First-principles data

According to DFT (r2SCAN), Se_S (4-fold site) in rhombohedral Rh₃S₈ in R3̄ (1 in 24) has a density of states N(E) averaged over approximately E_F ± 0.4 eV of 0.333 states/eV per atom.

According to WC, tetragonal Mn₆AlGa in P4/mmm has a density of states N(E) averaged over approximately E_F ± 0.4 eV of 1.333 states/eV per atom, a spin polarization ratio near the Fermi energy of 15.65 % and a highest spin magnetic moment among all atomic sites of 0.985 μ_B.

At the DFT-PBEsol level, a neutral Mn vacancy in Mg2MnNi3 in P63/mmc (36-atom cell) shows a density of states N(E) averaged over approximately E_F ± 0.4 eV of 0.768 states/eV per atom, a spin polarization ratio near the Fermi energy of 7.83 %, a net spin magnetic moment per cell of 17.73 μ_B and a highest spin magnetic moment among all atomic sites of 2.929 μ_B.

At the r2SCAN+rVV10 level, rhombohedral FeZnSn₂O₆ in R3 (remark: doubtful: the run may have ended in a false, metastable or unconverged electronic or spin state) shows a density of states N(E) averaged over approximately E_F ± 0.4 eV of 0.287 states/eV per atom, a spin polarization ratio near the Fermi energy of -94.34 % and a highest spin magnetic moment among all atomic sites of 3.629 μ_B.

According to DFT-PBEsol, monoclinic Ag₂AuSn₄ in C2/m has a density of states N(E) averaged over approximately E_F ± 0.4 eV of 0.398 states/eV per atom.

At the DFT (LDA) level, tetragonal NbRu₂RhAl₂ in P4mm shows a density of states N(E) averaged over approximately E_F ± 0.4 eV of 0.510 states/eV per atom.

At the HSE03 level, Zn_Tl in tetragonal Tl₂CuNiF₆ in P4/mmm (1 in 6) (remark: not the ground state) shows a density of states N(E) averaged over approximately E_F ± 0.4 eV of 0.068 states/eV per atom, a spin polarization ratio near the Fermi energy of -100 %, a net spin magnetic moment per cell of 8 μ_B and a highest spin magnetic moment among all atomic sites of 1.806 μ_B.

According to rev-vdW-DF2, B2 CoGa in Pm3̄m has a density of states N(E) averaged over approximately E_F ± 0.4 eV of 0.628 states/eV per atom.